| compound | symmetry | system | method | remark | result |
|---|---|---|---|---|---|
| IrTi7 | P2/m | - | EV93 | - | density of states within about 0.2 eV of the Fermi energy 1.546 states/eV per atom |
| PtZn2Al | #194 | - | optB86b-vdW | - | density of states within about 0.2 eV of the Fermi energy 0.219 states/eV per atom |
| ordered InAs0.25Sb0.75 | #23 | - | optB88-vdW | - | density of states within about 0.2 eV of the Fermi energy 0.405 states/eV per atom |
| PbZnSe2 | P4/mmm | - | HSE06 | - | density of states within about 0.2 eV of the Fermi energy 0.262 states/eV per atom |
| Fe7Pb | I4/mmm | - | HSE06 | doubtful: it relaxed to a cell whose proportions differ from the given one's by over 8% | density of states within about 0.2 eV of the Fermi energy 0.457 states/eV per atom; spin polarization near the Fermi level -51.64 %; largest local magnetic moment (spin contribution) 3.159 Bohr magnetons |
| SrAu2In2 | #129 | - | MS1 | - | density of states within about 0.2 eV of the Fermi energy 0.433 states/eV per atom |
| Ta9Cu | #65 | at 1.5 GPa | PBEsol | - | density of states within about 0.2 eV of the Fermi energy 1.182 states/eV per atom |
| W2RuCo3 | #166 | lattice fixed to that of Nb2RuCo3 | SCAN | - | density of states within about 0.2 eV of the Fermi energy 0.834 states/eV per atom; spin polarization near the Fermi level -16.33 %; largest local magnetic moment (spin contribution) 1.682 Bohr magnetons |